Computed values

orthorhombic Ca2Pt5AuAl4 in Cmmm, orthorhombic was studied in HSE, where its volume equals 18 Å^3/atom.